Compound; Space group; System; Functional; Remark; Isotropic ²⁷Al hyperfine coupling a [MHz]; Axial ²⁷Al hyperfine coupling b (A∥ = a + 2b) [MHz]
wurtzite AlN; -; Ir_Al, charge -1, spin 3/2, about C3v symmetry, nucleus: Al with 4 N at 1.85 to 1.90 Å, 3.2 Å from the atom with the most spin, mean of 3 alike; HSE06; the isotropic part lacks core polarization; 2.16; 0.45
alpha-Al2O3; R-3c; Ge on Al's site next to La on Al's site, charge +2, spin 1/2, about C1 symmetry, nucleus: Al with 6 O at 1.78 to 2.03 Å, 1.99 Å from the atom with the most spin; PBEsol on HSE06 geometries; the isotropic part lacks core polarization; -10.9; 0.63